Simulation summary

compound & space group & system & functional & remark & result \\
\hline
diamond cubic Si & - & Se_{Si}–Se_{Si} center, charge +1, spin 1/2, about D3d symmetry, nucleus: Si with 4 Si at 2.35 to 2.36 Å, 4.45 Å from the atom with the most spin, mean of 6 alike & HSE06 & probably depends on the cell's size; sensitive to the k-mesh & net spin on the atom (in its Voronoi cell) 0.002 electrons; net s spin on the atom (in its PAW sphere) 0.001 electrons \\
baddeleyite-type HfO2 & - & Ca_{Hf}–Ta_{Hf} center, charge 0, spin 1/2, about C1 symmetry, nucleus: Hf with 7 O at 2.03 to 2.23 Å, 3.2 Å from the atom with the most spin & PBEsol on HSE06 geometries & this charge is never the stable one & net spin on the atom (in its Voronoi cell) -0.003 electrons \\
4H-SiC & P63mc, no. 186 & Sc_{Si}–Sc_{Si} center, 4H polytype, charge -1, spin 1/2, on the quasi-cubic site of Si and the quasi-cubic site of Si, about C1 symmetry, nucleus: Sc with 4 C at 2.09 to 2.14 Å, part of the defect, 2.09 Å from the atom with the most spin & HSE06 & - & net spin on the atom (in its Voronoi cell) 0.082 electrons; net s spin on the atom (in its PAW sphere) 0.003 electrons; net p spin on the atom (in its PAW sphere) 0.026 electrons; net d spin on the atom (in its PAW sphere) 0.086 electrons \\
cubic diamond (C) & - & point defect Pt_{C}, charge +1, spin 1/2, about C3v symmetry, nucleus: C with 4 C at 1.52 to 1.55 Å, 5.45 Å from the atom with the most spin, mean of 3 alike & r2SCAN on HSE06 geometries & - & net spin on the atom (in its Voronoi cell) 0.011 electrons \\
diamond-cubic Ge & Fd-3m, no. 227 & point defect Ti_{i}, at the measured lattice, charge +2, spin 1, about C3v symmetry, nucleus: Ge with 4 Ge at 2.44 to 2.45 Å, 6.18 Å from the atom with the most spin, mean of 3 alike & DD-PBE0 on HSE06 geometries & - & net spin on the atom (in its Voronoi cell) 0.002 electrons \\
zincblende InP & - & S_{P}–V_{P} center, charge +1, spin 1/2, about C1 symmetry, nucleus: In with 3 P at 2.56 to 2.62 Å and 1 In at 3.23 Å, 4.08 Å from the atom with the most spin & r2SCAN on HSE06 geometries & this charge is never the stable one & net spin on the atom (in its Voronoi cell) 0.130 electrons \\
ordered Hf0.5Zr0.5O2 & Pc, no. 7 & Ga_{Hf}–N_{O} center, polar orthorhombic phase, Hf and Zr in alternate (001) planes, charge +3, spin 1/2, on the O site with 1 Hf and 2 Zr at a mean 2.11 Å, about C1 symmetry, nucleus: Hf with 7 O at 2.09 to 2.27 Å, 2.98 Å from the atom with the most spin & r2SCAN on HSE06 geometries & - & net spin on the atom (in its Voronoi cell) 0.007 electrons \\
zincblende GaAs & - & Ga_{As}–V_{As} center, charge 0, spin 1/2, about C1 symmetry, nucleus: Ga with 3 As at 2.47 to 2.50 Å and 1 Ga at 2.58 Å, 2.58 Å from the atom with the most spin & DD-PBE0 on HSE06 geometries & - & net spin on the atom (in its Voronoi cell) 0.117 electrons \\